According to TM, BaNb3O6Ta [I4/mmm, No. 139] (remark: doubtful: it includes the strain energy of another functional's geometry) has a mixing energy relative to BaNb4O6 and BaTa4O6 in the P4/mmm structure of -5.538 meV per atom.